First-principles data

MnCrSnCl$_6$ in Cc was studied in r2SCAN+U+rVV10, where its V$_{zz}$ at the Mn nucleus equals 1.93 ×10²¹ V/m², its manganese electric field gradient (EFG) asymmetry parameter equals 0.22, its size of the Mn NMR quadrupolar coupling C$_Q$ equals 15.4 MHz, its highest-frequency Mn NQR line equals 4.58 MHz, its V$_{zz}$ at the Cr nucleus equals -6.89 ×10²¹ V/m² and its chromium electric field gradient (EFG) asymmetry parameter equals 0.15. Within DFT (r2SCAN), Ca$_6$Cu$_2$Si$_7$ in C2/m is found to have a V$_{zz}$ at the Cu nucleus of -2.96 ×10²¹ V/m², a copper electric field gradient (EFG) asymmetry parameter of 0.24, a size of the Cu NMR quadrupolar coupling C$_Q$ of 15.8 MHz and a highest-frequency Cu NQR line of 7.96 MHz. EuPtCd in Pnma was studied in DFT (r2SCAN), where its V$_{zz}$ at the Eu nucleus equals 6.28 ×10²¹ V/m², its europium electric field gradient (EFG) asymmetry parameter equals 0.27, its size of the Eu NMR quadrupolar coupling C$_Q$ equals 137 MHz, its highest-frequency Eu NQR line equals 40.6 MHz, its V$_{zz}$ at the Cd nucleus equals -4.66 ×10²¹ V/m² and its cadmium electric field gradient (EFG) asymmetry parameter equals 0.23. SnSbF$_6$ in Fm$\bar{3}$m was studied in DFT (r2SCAN), where its V$_{zz}$ at the Sn nucleus equals 0.00 ×10²¹ V/m², its V$_{zz}$ at the Sb nucleus equals 0.00 ×10²¹ V/m², its V$_{zz}$ at the F nucleus equals 14.2 ×10²¹ V/m² and its fluorine electric field gradient (EFG) asymmetry parameter equals 0.00. YScPd$_2$Ga$_2$ in P$\bar{3}$m1 was studied in DFT (r2SCAN), where its V$_{zz}$ at the Y nucleus equals -3.10 ×10²¹ V/m², its yttrium electric field gradient (EFG) asymmetry parameter equals 0.00, its V$_{zz}$ at the Sc nucleus equals 0.42 ×10²¹ V/m², its scandium electric field gradient (EFG) asymmetry parameter equals 0.00, its size of the Sc NMR quadrupolar coupling C$_Q$ equals 2.26 MHz and its highest-frequency Sc NQR line equals 0.484 MHz. La$_3$CuGa$_3$Ge$_2$ in P$\bar{6}$2m was studied in DFT (r2SCAN), where its V$_{zz}$ at the Ge nucleus equals -14.9 ×10²¹ V/m², its germanium electric field gradient (EFG) asymmetry parameter equals 0.00, its size of the Ge NMR quadrupolar coupling C$_Q$ equals 70.7 MHz and its highest-frequency Ge NQR line equals 11.8 MHz. Na$_4$YPu$_3$S$_8$ in R$\bar{3}$m was studied in DFT (r2SCAN), where its V$_{zz}$ at the Y nucleus equals 1.58 ×10²¹ V/m² and its yttrium electric field gradient (EFG) asymmetry parameter equals 0.00. YInGe in Cmcm was studied in DFT (r2SCAN), where its V$_{zz}$ at the Ge nucleus equals 7.59 ×10²¹ V/m², its germanium electric field gradient (EFG) asymmetry parameter equals 0.21, its size of the Ge NMR quadrupolar coupling C$_Q$ equals 36.0 MHz and its highest-frequency Ge NQR line equals 5.98 MHz. YScIn in P63/mmc was studied in DFT (r2SCAN), where its V$_{zz}$ at the Y nucleus equals -2.64 ×10²¹ V/m², its yttrium electric field gradient (EFG) asymmetry parameter equals 0.00, its V$_{zz}$ at the Sc nucleus equals 2.51 ×10²¹ V/m², its scandium electric field gradient (EFG) asymmetry parameter equals 0.00, its size of the Sc NMR quadrupolar coupling C$_Q$ equals 13.3 MHz and its highest-frequency Sc NQR line equals 2.86 MHz. Within DFT (r2SCAN), MnPt$_4$ in I4/m is found to have a V$_{zz}$ at the Mn nucleus of 0.49 ×10²¹ V/m², a manganese electric field gradient (EFG) asymmetry parameter of 0.39, a size of the Mn NMR quadrupolar coupling C$_Q$ of 3.91 MHz and a highest-frequency Mn NQR line of 1.14 MHz. RbLiFe$_2$Cl$_8$ in C2/m was studied in r2SCAN+U+rVV10, where its V$_{zz}$ at the Rb nucleus equals -4.27 ×10²¹ V/m², its rubidium electric field gradient (EFG) asymmetry parameter equals 0.61, its size of the Rb NMR quadrupolar coupling C$_Q$ equals 13.8 MHz, its highest-frequency Rb NQR line equals 7.31 MHz, its V$_{zz}$ at the Li nucleus equals 0.037 ×10²¹ V/m² and its lithium electric field gradient (EFG) asymmetry parameter equals 0.98. Zn$_4$P$_6$N$_{12}$S in I$\bar{4}$3m was studied in DFT (r2SCAN), where its V$_{zz}$ at the N nucleus equals -5.80 ×10²¹ V/m², its nitrogen electric field gradient (EFG) asymmetry parameter equals 0.79, its size of the N NMR quadrupolar coupling C$_Q$ equals 2.87 MHz, its highest-frequency N NQR line equals 2.72 MHz and its V$_{zz}$ at the S nucleus equals 0.00 ×10²¹ V/m².